Q: What does RPBE give for trigonal La₂O₃ in P3̄m1 (A-type structure, in tension along [0001], other stresses relaxed) (remark: not checked against measurements)?
A: The engineering strain at the peak of the tensile stress–strain curve is 11.2 %.

Q: What does r2SCAN+rVV10//rev-vdW-DF2 give for the dissociation of adsorbed SiCH₂CHCH₂ into adsorbed CH₂CHCH₂ and Si on Ni/Si-terminated NiSi(111) (remark: the same calculation in rev-vdW-DF2 missed its lab check; a pose that displaces a surface atom is lower)?
A: The E_TS − E_IS, with the adsorbed reactant as initial state is 0.33 eV.

Task: estimate the a collision-limit estimate on CCSD(T)//PBE0-D3(BJ) result for the gas-phase reaction ZrCl2(OH)2 → ZrCl2(OH) + OH (remark: not checked against measurements).
Answer: log10 of an upper bound on the high-pressure rate constant in s⁻¹ at 200 °C -40.2, log10 of an upper bound on the high-pressure rate constant in s⁻¹ at 300 °C -30.2 and log10 of an upper bound on the high-pressure rate constant in s⁻¹ at 400 °C -23.2

Task: estimate the r2SCAN result for the Σ5 (210)[001] symmetric tilt grain boundary in diamond-cubic C (remark: not checked against measurements).
Answer: ideal fracture energy referenced to plain, relaxed crystal surfaces 9.40 J/m² and energy per unit area to cleave the defect-free crystal along the boundary planes 12.28 J/m²

Q: What does RPBE on r2SCAN geometries give for the recoil ejection of SiF from the surface of F-terminated Si(100)-(2×1) (one F per dimer atom) (kick 25° from the outward normal at a random open azimuth to the group SiF as a whole, which has 3 Si-Si bonds to the surface and whose Si lies 1.51 Å below the highest atom, 1.18 nm² cell at 0 K) (remark: the same calculation in r2SCAN missed its lab check on differences between elements' cohesive energies)?
A: The ΔE for removal of neutral SiF to infinity (all atoms frozen) is 5.46 eV.

Q: What does r2SCAN+rVV10 give for the etch step (*O)3ZrF + HF(g) + H2O(g) → (*O)2ZrF2···*OH + H2O(g) (HF adding across the Zr-O back bond, with H2O as the proton's relay; Zr in place of the reacting Si atom) on (101) surface of α-cristobalite SiO₂ with a single-silanol density of 4.9 nm⁻² (1.63 nm² cell) (remark: this method missed its lab check on barriers; a lower path may exist; no saddle was found)?
A: The E_a from the start of the path is 0.00 eV.

Q: What does transition-state theory with Eckart tunneling on r2SCAN-D4//ωB97X-D3(BJ) give for the gas-phase reaction HfCl4 + Si(NH2)(OSiH3)3 → Hf(NH2)Cl3 + SiCl(OSiH3)3 (second reactant: a molecular model of an amino group on oxide; surface modeled: silicon oxynitride) (remark: not checked against measurements; the pair has a much lower bound form, so the molecule may stay on the site instead; another of the model's groups binds in the highest saddle, which may lie too low; overstated, as the saddle lies below the reactants)?
A: The common logarithm of the high-pressure limiting rate coefficient in cm³ molecule⁻¹ s⁻¹ at 100 °C is -20.0, the common logarithm of the high-pressure limiting rate coefficient in cm³ molecule⁻¹ s⁻¹ at 200 °C is -19.5, the common logarithm of the high-pressure limiting rate coefficient in cm³ molecule⁻¹ s⁻¹ at 300 °C is -19.2 and the common logarithm of the high-pressure limiting rate coefficient in cm³ molecule⁻¹ s⁻¹ at 400 °C is -18.9.

Task: estimate the optB86b-vdW result for an R-type WSe₂ homobilayer switching from AbA BcB to AbA CaC stacking by interlayer sliding (at +4% biaxial strain, sites lettered from the bottom, anions in capitals) (remark: not checked against measurements; sensitive to the choice of valence shells).
Answer: interlayer binding energy E_b 24.10 meV/Å², sliding energy barrier 18.80 meV per unit cell, energy barrier per unit area for interlayer sliding 1.847 meV/Å² and ideal interlayer shear strength 473 MPa

Q: What does LAK with a full core hole on r2SCAN geometries give for an O atom (neighbours Ga at 1.83 Å (which has 4 O), Zn at 2.00 Å (4 O), In at 2.05 Å (4 O)) in am-InGaZnO₄ (defect-free, quenched sample 7, rearranged to a lower form, 1 eV broadening, energy scale calibrated to ZnO's measured peak) (remark: such values missed their lab check; a learned potential made the glass)?
A: The X-ray absorption onset E_onset at the O K edge (0.25 Mb criterion) is 531.68 eV, the O K-edge XAS intensity-weighted average energy (IWAE, 528–548 eV) is 538.41 eV, the 1st peak energy in O K-XANES (of 3 peaks) is 534.3 eV, the O K-edge photoabsorption peak location (no. 2 of 3) is 536.4 eV and the energy of the 3rd of 3 peaks in the O K-edge XAS spectrum is 544.9 eV.

Task: estimate the r2SCAN result for Ag in Fm-3m (in tension along [110], other stresses relaxed).
Answer: E (small strain) 77 GPa

Q: What does B2GP-PLYP-D3(BJ)//ωB97X-D3(BJ) give for the gas-phase dissociative electron attachment e⁻ + GeMe2(tBu) → GeMe2 + tBu⁻ (remark: not checked against measurements; a structure keeps a stray imaginary mode)?
A: The thermochemical onset at 0 K is 1.91 eV.

Task: estimate the harmonic transition-state theory on rev-vdW-DF2 result for CH₂C(O)CHC(CH)O* → CH₂C(O)CHCO* + CH* on Rh(111) (remark: this method missed its lab check on barriers).
Answer: log10 k_fwd (s⁻¹) at 200 °C 7.8, log10 k_fwd (s⁻¹) at 300 °C 8.7, log10 k_fwd (s⁻¹) at 400 °C 9.4 and log10 of the reverse rate coefficient in s⁻¹ per surface site at 300 °C, for unit coverages of the reacting species 2.7

Task: estimate the scalar-relativistic ωB97M-V result for an isolated pair of neutral Sc atoms (lowest electronic state found, relative to the separate atoms) (remark: not checked against measurements).
Answer: V(r = 1.8 Å) 1.932 eV, V(r = 2 Å) 0.733 eV and V(r = 2.2 Å) 0.527 eV

Task: estimate the PBEsol result for Cu(111) with 1/4 ML of substitutional Ru in the topmost layer (remark: the added element's arrangement is assumed).
Answer: Cu d-band center relative to E_F, topmost layer -2.46 eV and Ru d-band center relative to E_F, topmost layer -1.03 eV

Q: What does r2SCAN give for the 12 O atoms (those within 4 Å of the defect) at an O vacancy (charge +2; the missing O was bonded to 2 Ga and 1 Zn; nearest metals Zn at 1.6 Å, Ga at 2.4 Å, Ga at 2.7 Å, Zn at 3.5 Å and Ga at 3.5 Å) in amorphous In-Ga-Zn-O (In:Ga:Zn = 2:3:1) (remark: not checked against measurements; a learned potential made the glass; without the cell's charged background, about 0.2 eV higher per unit of positive charge)?
A: The site-averaged initial-state O 1s CLBE shift relative to the same sites without the defect is 0.05 eV.

Task: estimate the optB88-vdW//r2SCAN+rVV10 result for the reaction imidazole → N2C3H3* + H* (by N-H scission) on amorphous HfO₂ surface bearing 6.7 OH groups per nm² (1.19 nm² cell) (remark: not checked against measurements; one patch of a glass that a learned potential made).
Answer: final-state energy with products adsorbed, relative to reactants at infinite separation -0.80 eV

Q: What does r2SCAN give for Li on Ta's site in TaSi2 in P6222?
A: The q_Bader(Li) is 0.85 e, the Li magnetic moment is 0.0 Bohr magnetons, the relaxation volume is -0.8 Å3, the minimum Li-Si distance is 2.55 Å and the minimum Li-Ta distance is 3.25 Å.

Task: estimate the B2GP-PLYP-D3(BJ)//ωB97X-D3(BJ) result for the gas-phase dissociative electron attachment e⁻ + GaMe2(OtBu) → GaMe(OtBu) + CH3⁻ (remark: not checked against measurements).
Answer: thermochemical onset at 0 K 3.14 eV

Task: estimate the HISS result for N on O's site in amorphous In-Ga-Zn oxide (In:Ga:Zn = 2:1:2) (at an O site originally bonded to Ga at 1.78 Å, Ga at 1.91 Å, In at 2.15 Å) (remark: a learned potential made the glass; not checked against measurements, and a related check on crystals missed; a single hole may be bound too weakly; one site in one model).
Answer: charge-state transition level (0/1+) under the CBM 1.03 eV, charge-state transition level (1−/0) under the CBM 0.54 eV, charge-state transition level (0/1+) referenced to the VBM 2.28 eV and charge-state transition level (1−/0) referenced to the VBM 2.77 eV

Task: estimate the r2SCAN-D4//ωB97X-D3(BJ) result for gaseous Mo(CO)3 (name: tricarbonylmolybdenum) (remark: not checked against measurements).
Answer: electron affinity at the fixed neutral geometry 1.28 eV, adiabatic electron affinity (EA_a) 1.35 eV and anion VDE 1.36 eV

Q: What does B2GP-PLYP-D3(BJ)//ωB97X-D3(BJ) give for gaseous SiF2(NEt2) (name: (diethylamido)difluorosilicon) (remark: not checked against measurements)?
A: The VIE is 7.98 eV, the adiabatic ionisation potential (AIP) is 6.87 eV, the electron affinity at the fixed neutral geometry is 0.76 eV, the adiabatic electron affinity (EA_a) is 1.69 eV and the anion VDE is 2.58 eV.

Task: estimate the scalar-relativistic PBE0 result for the Tc + Rh system (two neutral atoms in free space) (lowest electronic state found, relative to the separate atoms) (remark: not checked against measurements).
Answer: V(r = 0.7 Å) 929.7 eV, V(r = 0.8 Å) 537.8 eV, V(r = 0.9 Å) 312.8 eV, V(r = 1 Å) 185.4 eV, V(r = 1.1 Å) 110.9 eV and V(r = 1.2 Å) 65.71 eV

Task: estimate the r2SCAN ΔSCF on HSE06 geometries result for an O atom (bonded to 2 Si at 1.59 to 1.76 Å with an angle of 162°; 2.2 Å from the defect's centre; 2.5 Å into the amorphous Si4O5N2 from the interface) at interstitial H (charge -1; 4.2 Å into the amorphous Si4O5N2 from the interface) in a stack of Si₄O₅N₂-on-silicon system with (001) substrate orientation (remark: atoms' shifts narrowly missed their lab check; one small model of the interface).
Answer: defect-induced shift in the O 1s binding energy of the same atom -1.93 eV

Q: What does optB88-vdW//rev-vdW-DF2 give for OH* → H* + O* on O-precovered Ru(0001) (7.9 O atoms/nm²) (1.02 nm² cell) (remark: the same calculation in rev-vdW-DF2 missed its lab check on clean surfaces' barriers)?
A: The E_TS − E_IS, with the adsorbed reactant as initial state is 1.31 eV, the E_a of the reverse step, with the products adsorbed apart as the reference is 1.15 eV and the transition-state destabilisation relative to the clean surface, both energies referenced to the gas (positive = less stable) is 0.89 eV.